Simulation summary

HSE06 run on GaN (gallium nitride), tantalum dopant on a gallium site, charge +1, spin 1/2, about Cs symmetry, nucleus: Ga with 4 N at 1.94 to 1.98 Å, 3.31 Å from the atom with the most spin (remark: the isotropic part lacks core polarization) finished: ⁶⁹Ga principal hyperfine coupling constant (smallest in magnitude) = 126 MHz, ⁶⁹Ga A-tensor eigenvalue of intermediate magnitude = 126 MHz, ⁶⁹Ga A-tensor eigenvalue of largest magnitude = 144 MHz
HSE06 run on beta-Ga2O3 in C2/m, Sn on Ga's site next to Zn on Ga's site, charge +1, spin 1/2, on the Ga site with 4 O at a mean 1.84 Å and the Ga site with 6 O at a mean 2.00 Å, about Cs symmetry, nucleus: Ga with 4 O at 1.83 to 1.87 Å, 4.44 Å from the atom with the most spin, mean of 2 alike (remark: the isotropic part lacks core polarization) finished: ⁶⁹Ga principal hyperfine coupling constant (smallest in magnitude) = -1.81 MHz, ⁶⁹Ga A-tensor eigenvalue of intermediate magnitude = -3.94 MHz, ⁶⁹Ga A-tensor eigenvalue of largest magnitude = -4.23 MHz